Calculated properties

Ca$_{2}$GeS$_{3}$ (C2/c, no. 15)
functional: DFT (PBEsol)
formation energy from the elements: -1.53 eV atom⁻¹